Computed values

Calculations on the (100) surface plane of FeNbGe₂ (P4/nmm) (slab thickness = 7.2 Å) with DFT (r2SCAN) yield a density of states within about 0.2 eV of the Fermi level of 0.516 states/eV per atom, a spin polarisation near the Fermi level of -7.79 % and a largest spin moment on one atom of 2.972 μB.
With DFT (PBEsol), we obtain for the (100) surface plane of Ru₆Pt (C2/m) (slab thickness = 4.4 Å) a density of states within about 0.2 eV of the Fermi level of 1.576 states/eV per atom.
With DFT (r2SCAN), we obtain for a film with its surfaces parallel to the (110) planes of Nb₂WMo (roughly 9 Å in thickness, outermost Mo sites occupied by Cr) a density of states within about 0.2 eV of the Fermi level of 0.884 states/eV per atom, a spin polarisation near the Fermi level of 0.44 % and a largest spin moment on one atom of 2.996 μB.
Calculations on the (110) surface plane of Ti₄AuZn (P4/mmm) (slab thickness = 6.4 Å) with r²SCAN+SOC yield a density of states within about 0.2 eV of the Fermi level of 1.498 states/eV per atom.
Calculations on the (101̄0) surface plane of ScV₂B₆ (P6/mmm) (slab thickness = 9.1 Å) with HSEsol yield a density of states within about 0.2 eV of the Fermi level of 0.243 states/eV per atom.
Calculations on a two-dimensional structure of alpha-RuI₃ (R3̄) (thickness of 3 layers) with DFT (LDA) yield a density of states within about 0.2 eV of the Fermi level of 1.119 states/eV per atom.
Calculations on the (010) surface plane of La₈AgGa₂ (C2/m) (slab thickness = 7.7 Å) with hybrid DFT (HSE06) yield a density of states within about 0.2 eV of the Fermi level of 0.919 states/eV per atom.
With r²SCAN+D4, we obtain for the (100) surface plane of Cu₃InSe₄ (I4̄2m) (slab thickness = 14.0 Å) a density of states within about 0.2 eV of the Fermi level of 0.626 states/eV per atom.
With DFT (PBEsol), we obtain for GaSnBi (I4mm) a density of states within about 0.2 eV of the Fermi level of 0.509 states/eV per atom and a mean Fermi velocity of 11.37 10⁵ m/s.
Calculations on the (001) surface of SrIr4Ga2Ge4 (I-42m) (8.9 Å film) with HISS yield a density of states within about 0.2 eV of the Fermi level of 0.326 states/eV per atom.
With DFT (LDA), we obtain for the (101) surface of RhGa4 (P-421c) (7.9 Å film) (remark: doubtful) a density of states within about 0.2 eV of the Fermi level of 0.256 states/eV per atom.
With vdW-DF-C09, we obtain for the (10-10) surface of Mg3Sc3CuGe2 (P-62m) (12.1 Å film) a density of states within about 0.2 eV of the Fermi level of 0.523 states/eV per atom.
Calculations on a film with its surfaces parallel to the (010) planes of WIrCo₂ (approximately 9 Å in thickness, {10-10}-oriented with respect to the parent hexagonal axes) with SOGGA yield a density of states within about 0.2 eV of the Fermi level of 1.151 states/eV per atom, a spin polarisation near the Fermi level of -2.78 % and a largest spin moment on one atom of 0.448 μB.
Calculations on ScPt2In (Fm-3m) with hybrid DFT (HSE06) yield a density of states within about 0.2 eV of the Fermi level of 0.346 states/eV per atom and a mean Fermi velocity of 9.364 10⁵ m/s.
Calculations on a film with its surfaces parallel to the (001) planes of Au₂Cu (roughly 11 Å in thickness, outermost Au sites occupied by Ag) with DFT (LDA) (remark: doubtful) yield a density of states within about 0.2 eV of the Fermi level of 0.296 states/eV per atom.
Calculations on La3Pt4Ge2 (C2/m) with DFT (r2SCAN) yield a density of states within about 0.2 eV of the Fermi level of 0.593 states/eV per atom.
Calculations on the (110) surface plane of NbRh (Pmma) (slab thickness = 6.5 Å) with r²SCAN+rVV10 yield a density of states within about 0.2 eV of the Fermi level of 0.957 states/eV per atom.
With hybrid DFT (HSE06), we obtain for the (100) surface of Fe5B2 (Cmmm) (5.8 Å film) a density of states within about 0.2 eV of the Fermi level of 0.267 states/eV per atom, a spin polarisation near the Fermi level of -2.07 % and a largest spin moment on one atom of 3.329 μB.
Calculations on the (100) surface of Mg4LaIr2 (P42/mnm) (12.6 Å film) with BEEF-vdW yield a density of states within about 0.2 eV of the Fermi level of 0.484 states/eV per atom.
With DFT (PBEsol), we obtain for the (010) surface of W2MoVO8 (Cmm2) (10.2 Å film) a density of states within about 0.2 eV of the Fermi level of 0.404 states/eV per atom, a spin polarisation near the Fermi level of 6.82 % and a largest spin moment on one atom of 0.649 μB.
With hybrid DFT (HSE06), we obtain for the (001) surface plane of CrPd₄ (I4/m) (slab thickness = 3.9 Å) (remark: not the ground state) a density of states within about 0.2 eV of the Fermi level of 0.346 states/eV per atom, a spin polarisation near the Fermi level of 26.67 % and a largest spin moment on one atom of 3.666 μB.
With r²SCAN+D3(BJ)+SOC, we obtain for the (112̄0) surface plane of Sc₂PAs (R3̄m) (slab thickness = 7.5 Å) a density of states within about 0.2 eV of the Fermi level of 0.110 states/eV per atom.
Calculations on the (010) surface plane of Sr₂AgGe₂ (C2/m) (slab thickness = 9.3 Å) with hybrid DFT (HSE06) yield a density of states within about 0.2 eV of the Fermi level of 0.432 states/eV per atom.
With DFT (PBEsol), we obtain for the (100) surface plane of CrP₂ (C2/m) (slab thickness = 3.5 Å) a density of states within about 0.2 eV of the Fermi level of 0.716 states/eV per atom.
Calculations on the (112̄0) surface plane of Ti₂NAs (R3m) (slab thickness = 7.8 Å) with hybrid DFT (HSE06) yield a density of states within about 0.2 eV of the Fermi level of 0.232 states/eV per atom.
With DFT (PBEsol), we obtain for the (100) surface plane of RuIr₄ (I4/m) (slab thickness = 9.0 Å) a density of states within about 0.2 eV of the Fermi level of 1.215 states/eV per atom.
With DFT (r2SCAN), we obtain for the (110) surface of Y4AlSe2 (Cmcm) (7.6 Å film) a density of states within about 0.2 eV of the Fermi level of 0.700 states/eV per atom.
With OFR2, we obtain for the (100) surface plane of La₂Cu₂O₅ (C2/m) (slab thickness = 18.3 Å) a density of states within about 0.2 eV of the Fermi level of 0.279 states/eV per atom.
With WC, we obtain for Ru₄Ir (R3̄m) a density of states within about 0.2 eV of the Fermi level of 1.003 states/eV per atom.
With hybrid DFT (HSE06), we obtain for Ca2Au2AsSb (P3m1) a density of states within about 0.2 eV of the Fermi level of 0.029 states/eV per atom.
With hybrid DFT (HSE06), we obtain for the (010) surface of Ti4Mo (P21/m) (8.7 Å film) a density of states within about 0.2 eV of the Fermi level of 0.790 states/eV per atom.
With hybrid DFT (HSE06), we obtain for the (111) surface plane of Rh₃Sn (Pm3̄m) (slab thickness = 4.5 Å) a density of states within about 0.2 eV of the Fermi level of 0.462 states/eV per atom.